Formula	Space group	Functional	Remark	Result
MoCs2O2F4	No. 139	r²SCAN+rVV10	-	net spin moment 0.00 μB/atom
Ga4Co7Nb4	No. 121	r²SCAN	the magnetic order is undecided	net spin moment 0.39 μB/atom
hexagonal antiperovskite BiBa3N	-	PBE	-	formation enthalpy -0.83 eV atom⁻¹
CuBaBSe3	No. 14	r²SCAN	-	atomic volume 25.7 Å3/atom
Pd2Ir2Co	No. 166	r²SCAN	-	atomic volume 13.9 Å3/atom
SrBiCuS3	Pmmn	r²SCAN	-	atomic volume 23.6 Å3/atom
MoO2Br2	No. 42	r²SCAN+rVV10	-	net spin moment 0.00 μB/atom
HgCuCsSe2	No. 119	r²SCAN+rVV10	-	ρ 6.92 g/cm3; formation energy with respect to competing phases 82 meV atom⁻¹; E_coh 2.80 eV atom⁻¹